DFT results

compound & space group & case & functional & remark & result \\
\hline
diamond (carbon) & - & V_C-Si_C complex, charge +1, spin 1/2, about C2h symmetry, nucleus: C with 3 C at 1.51 to 1.53 Å and 1 Si at 2.00 Å, 2.7 Å from the atom with the most spin, mean of 4 alike & DD-PBE0 on HSE06 geometries & - & A_iso(¹³C) 20.8 MHz; b(¹³C) (where A∥ = a + 2b) 7.82 MHz; spin-up minus spin-down electron count in the atom's Voronoi cell 0.065 electrons \\
reaction in which H2SO5 in water oxidizes the germanium–silicon bond of the SiGe model cluster Ge(SiH3)(OH)2-SiH3 & - & multi-step oxidation pathway, 3 extra explicit waters, 1 mol L⁻¹ pre-associated etchant & ωB97M-V/SMD//B3LYP-D4 & this method missed its lab check & free energy of the pre-reaction complex with respect to the isolated reactants at 25 °C 2.5 kJ mol⁻¹ \\
H-terminated Si(111) with 5.2 H per nm² replaced by F & - & one impact of a neutral 50 eV Ar atom, incidence ⊥ surface, F 1.28 Å off the incident axis at height 1.6 Å, Si 1.25 Å off it at depth 0.1 Å, slab T = 0 K, depth from the top host atom (+ below, − above) & r²SCAN molecular dynamics & one trajectory, not a mean & kinetic energy of the substrate at t = 0.8 fs 0.00 eV; kinetic energy of the substrate at t = 5 fs 0.00 eV; kinetic energy of the substrate at t = 9.2 fs 0.01 eV; kinetic energy of the substrate at t = 13.4 fs 0.53 eV; kinetic energy of the substrate at t = 17.8 fs 4.19 eV; kinetic energy of the substrate at t = 22.5 fs 8.45 eV \\
added hydrogen atom in amorphous Ru80P20 & - & individual cell, minimum-energy site, local environment: Ru at 1.81, 1.87, 1.90, 2.08 Å & DFT (r2SCAN) & a learned potential made the glass & lowest of the three H vibrational frequencies with host atoms fixed 635 cm-1; intermediate of the three vibrational eigenfrequencies of the H atom in a static host 990 cm-1; highest of the three H vibrational frequencies with host atoms fixed 1171 cm-1 \\
Ru substituting for Al at the coincidence interface of NiAl(110) with Si-terminated 3C-SiC(111) & - & one solute atom per 1.16 nm², matched at 10:14 surface cells, rotated by 10.9°, SiC strained by 1.4% and -0.6% & DFT (r2SCAN) & not checked against measurements; an idealized interface, with no sites tried inside the SiC & EFS^seg, bulk NiAl substitutional site to NiAl fracture surface (negative if bound) -0.18 eV \\
added Mn atom in a-SiCN:H (H content 39 at.%) & - & charge state 0, averaged over cells & r²SCAN+rVV10 on r²SCAN geometries & not checked against measurements; the glass is a bond-switching model; a lower path may be missing & effective migration barrier over 10 Å, measured from the lowest site 2.73 eV \\
F occupying the oxygen site in amorphous 5:1:3 In-Ga-Zn oxide & - & average over sites & HISS & a learned potential made the glass; not checked against measurements; a lower hop is often missed; one hop doesn't show how mobile it is & minimum F jump barrier, charge state +1 1.60 eV \\
Al7BN8 & #8 & Cr_Al center, ordered-alloy cell, site 4b, N coordination number 4, mean interatomic distance to these N atoms 1.90 Å & DFT (r2SCAN) & - & shortest Cr–N bond length, q = 0 1.93 Å; Cr dopant offset from the lattice site at q = 0 0.12 Å; shortest Cr–N bond length, q = -1 2.03 Å; Cr dopant offset from the lattice site at q = -1 0.22 Å \\
fluorinated monoclinic HfO2(-111), with 18.3 F per nm² & - & ligand transfer F* + Al(CH3)3 → CH3* + AlF(CH3)2, which hands CH3 to a top Hf atom (originally bonded to 5 F and 3 O; already with 1 CH3 in place of as many F), 1.31 nm² cell & RPBE//r²SCAN+rVV10 & r2SCAN+rVV10 missed its lab check on barriers; a higher saddle may lie on the way; a surface atom is also pulled from its site; the product has a lower form; the starting surface has a lower form; the surface is metastable, as it has a lower form & overall barrier including desorption (largest rise from any state to a later one) 0.84 eV \\
Zn substituted on the Al site at the (211) twin boundary in CuAl2 (θ phase) & - & 2.71 solute atoms/nm² & r²SCAN + Landauer transport & this method missed its lab check on pure metals' clean boundaries; may include another fault beside the boundary; may not be converged & segregation-induced change in GB specific resistance 0.079 fΩ m²; resistance-area product 0.993 fΩ m²; mean electron reflection probability 48.6 %; Landauer conductance per unit area 0.4891 ×10¹⁵ S/m² \\
alpha-quartz germanium dioxide & - & P_Ge-N_O complex, charge 0, C1 symmetry, local vibrational mode: the highest of 7, shared by the defect's P and N & DFT (r2SCAN) & its lab check passed, but had no case like this & mode frequency (harmonic) 1256 cm-1; localised-mode wavenumber in the harmonic approximation for ¹⁵N rather than ¹⁴N on the defect's N site 1224 cm-1 \\
amorphous-phase Ga2O3 & - & O atom (bonded to 3 Ga; 3.68 Å from the defect) at interstitial H (charge +1; as a hydroxyl; nearest metals Ga at 2.5 Å, Ga at 2.5 Å, Ga at 2.7 Å, Ga at 2.9 Å and Ga at 3.1 Å) & DFT (r2SCAN) & such values missed their lab check; a learned potential made the glass & ¹⁷O quadrupolar coupling constant C_Q 4.70 MHz; EFG asymmetry parameter η 0.73 \\
the reaction Ru(cod)(CO)3* + O* → Ru(CO)3* + cyclo[CH(O)CH2CH2CHCHCH2CH2CH]* on Ru(0001) precovered with 7.5 O per nm² & - & 1.59 nm² cell, cod: 1,5-cyclooctadiene & optB88-vdW//rev-vdW-DF2 & the same calculation in rev-vdW-DF2 missed its lab check on clean surfaces' barriers; a ligand is bound by another atom than usual; the barrier may be far too high, as the path may not begin at the reactant's lowest pose; the path's real top is probably higher; only an estimate, as no saddle converged & reaction barrier referenced to the separately adsorbed reactants 3.45 eV \\
sinoite (disilicon dinitride oxide) & - & migration of the Co interstitial, path: the lowest for long-range travel along one line, charge 0 & DFT (PBEsol) & not checked against measurements & barrier height for migration 0.90 eV \\
cubic dysprosium oxide & - & Mo_i center, at the chemical-potential limit giving the lowest formation energy, Δμ(Mo) = 0 eV (elemental reference) & r²SCAN with HSE06 band edges & a lower state may be missing; the guest's 4f shell is frozen; not checked against measurements & charge-state +1 formation energy (EF at the VB maximum) 0.90 eV \\
nitrided SiO2/Si(001) & - & N atom (bonded to 3 Si at 1.72 to 1.76 Å; 2.7 Å from the defect's centre; 0.3 Å into the amorphous SiO2 from the interface) at a regular Si-Si bond with added NH (charge 0; 0.8 Å into the Si from the interface) in a stack & r²SCAN ΔSCF on HSE06 geometries & atoms' shifts narrowly missed their lab check; one small model of the interface & N 1s chemical shift relative to the same atom in the absence of the defect -0.11 eV \\
substitutional chlorine impurity (Cl_O) in an amorphous oxide of Ga and Zn in the atomic ratio 1:1 & - & at an O site with original bond lengths of 1.84 and 1.89 Å (Ga–O) and 1.91 Å (Zn–O) & hybrid DFT (HSE06) & a learned potential made the glass; not checked against measurements; one site in one model; includes a lasting rearrangement of the glass & Fermi level, counted upwards from the conduction band minimum, at which the ion takes two electrons and parts into a neutral O vacancy and a distant ion (charge +1) 0.04 eV \\
NH2 adsorbed on Mo(321) precovered with 1.2 C6H6 per nm² & - & 1.67 nm² cell & RPBE//rev-vdW-DF2 & the same calculation in rev-vdW-DF2 missed its lab check on clean surfaces & formation energy with NH3(g) and H2(g) as reference states -1.25 eV \\
TaN(001)/monoclinic HfO2(001)/TaN(001) & - & Ta atom (bonded to 1 C at 1.95 Å and 4 N at 2.05 to 2.70 Å; bonded to the added C; 0.3 Å outside the electrode's outer plane) at C on O's site (2.2 Å into the monoclinic HfO2(001) from the electrode's outer plane) in a stack & r²SCAN ΔSCF & atoms' shifts narrowly missed their lab check; one small model of the interface; the stack has a lower, rebuilt form & Ta 4f chemical shift relative to the same atom in the absence of the defect -0.48 eV \\
gallium arsenide (GaAs) & #216 & Ge_Ga at the As core of the perfect 60° dislocation, Burgers vector 1/2⟨110⟩, line along ⟨110⟩, glide plane (111), core structure: glide set, with a 5/7 ring and a single period, one defect per 16.0 Å of line & HSE06 on r²SCAN geometries & the same calculation in r2SCAN missed its lab check in Si; includes the potential of a charged line, which depends on the cell & Eb to the dislocation (Eb > 0 attractive), EF − E_VBM = 0.17 eV 0.46 eV; Eb to the dislocation (Eb > 0 attractive), EF − E_VBM = 1.08 eV 0.46 eV \\
4H-silicon carbide & - & complex of vanadium incorporated on the Si sublattice and F incorporated on the C sublattice, 4H polytype, charge +3, spin 1/2, on the quasi-cubic site of C and the quasi-cubic site of Si, about C1 symmetry, nucleus: Si with 4 C at 1.85 to 1.94 Å and 1 V at 2.62 Å, 2.62 Å from the atom with the most spin & PBEsol on HSE06 geometries & - & spin-up minus spin-down electron count in the atom's Voronoi cell 0.024 electrons \\
a-Ga-Zn-O (cation ratio Ga:Zn = 5:1) & - & Ga atom (bonded to 4 O at 1.82 to 1.89 Å), pristine structure from quench run 4 & r²SCAN with semicore states & such values missed their lab check; a learned potential made the glass & ⁷¹Ga quadrupole coupling constant (C_Q) -15.6 MHz \\
one bromine atom incorporated on the ruthenium sublattice of RuAl at 4.2 Å below the Al/Ru-terminated (110) face & - & - & rev-vdW-DF2 & - & h_Br above the clean-surface top atomic plane -3.81 Å; Br off-centering distance 0.47 Å; minimum Br–Al interatomic distance 2.55 Å; minimum Br–Ru interatomic distance 2.66 Å; net Bader charge of Br -0.75 e; maximum host-atom displacement 0.43 Å \\
non-crystalline In–Ga–Zn oxide with [In]:[Ga]:[Zn] = 2:1:2 & - & hydroxyl's O at an O vacancy holding two H (charge +2) & LAK ΔSCF on r²SCAN geometries & a learned potential made the glass; some sites aren't minima in HSE06; some sites include a lasting rearrangement of the glass & O 1s binding energy shift scatter (1σ, 7 sites) 0.31 eV \\
SiF3 adsorbed on the Ru/Si-terminated (110) facet of RuSi with CsCl-type structure at an Cl precoverage of 3.1 per nm² & - & supercell area of 0.97 nm² & RPBE//rev-vdW-DF2 & the same calculation in rev-vdW-DF2 missed its lab check on clean surfaces & E_f [HF(g)/SiH4(g)/H2(g) reference] -3.95 eV; coverage-induced change in adsorption energy from the clean surface (positive if weaker) 0.03 eV \\
otherwise clean AlN(11-20) & - & reaction H2O(g) + Cl* → OH* + HCl(g) (exchange with a surface group; the molecule's H atom bonds to the surface group's Cl atom, and the rest of the molecule stays on the surface) at a surface Al atom, adsorbate on an adjacent N: H, cell area: 1.07 nm² & r²SCAN+rVV10 & - & zero-point correction to the adsorption energy of the unreacted molecule 0.11 eV; ΔZPE (separated reactants → separated products) -0.06 eV \\
Si–O bond cleavage by H3PO4 in the low-k organosilicate cluster model Si(CH3)(OH)2-OSiH3 in aqueous solution & - & associative attack at 1 molar etchant, with 4 more water molecules included explicitly & LC-ωPBE-D3(BJ)/SMD//B3LYP-D4 & this method missed its lab check & activation free energy at 25 °C (largest rise from the reactants or any earlier minimum) 74.9 kJ mol⁻¹; log10 of the Eyring rate constant per bond (s⁻¹) at 25 °C and 1 M etchant -0.3 \\
clean Rh(111) & - & ordered monolayer of the sulfonic acid C8H18O3S (R-SO3H → RSO3* + ½ H2, R = octyl), grafting density 4.6 molecules/nm², 2 per simulation cell & optB88-vdW on rev-vdW-DF2 geometries & this kind of calculation missed its lab check; such changes were mostly too negative; noisy by about 0.05 eV & change in work function after coating (Δφ) -1.46 eV \\
tetragonal strontium titanate & - & H_i-Al_Ti complex, charge 0, C1 but nearly Cs symmetry, local vibrational mode: the highest of 3, mainly a stretch of O-H & PBEsol at r²SCAN's lattice & the perfect host has unstable modes in r2SCAN & mode frequency (harmonic) 3304 cm-1 \\
rutile SnO2 & P42/mnm & Ir on Sn's site, charge +2, spin 1/2, about D2h symmetry, nucleus: Ir with 6 O at 1.87 to 1.95 Å, part of the defect and with the most spin & r²SCAN on HSE06 geometries & - & spin-up minus spin-down electron count in the atom's Voronoi cell 0.522 electrons \\
amorphous HfO2/amorphous In3GaZn2O8 heterostructure & - & O atom (bonded to 4 Hf at 2.07 to 2.78 Å; 4.7 Å from the defect's centre; 4.0 Å into the amorphous HfO2 from the interface) at an O vacancy (charge +2; 0.4 Å into the amorphous HfO2 from the interface) in a stack & PBEsol ΔSCF on HSE06 geometries & atoms' shifts narrowly missed their lab check; one small model of the interface; includes a wider rearrangement of the stack; atoms move off their sites & O 1s BE shift (reference: mean peak position inside the amorphous HfO2, defect absent) 0.38 eV; initial-state component of the O 1s binding-energy shift, referenced to the average peak position inside the pristine a-HfO2 0.47 eV; final-state contribution to the O 1s core-level shift relative to the mean line inside defect-free amorphous HfO2 -0.09 eV \\
gas-phase dissociative electron attachment e⁻ + SbH2(OtBu) → SbH(OtBu)⁻ + H & - & - & ωB97M-V//ωB97X-D3(BJ) & not checked against measurements & thermochemical threshold at 0 K 1.43 eV \\